formula  space group  theory  calculated direct band gap [eV]
monoclinic BaSeF  C2/m, monoclinic  HSE  2.98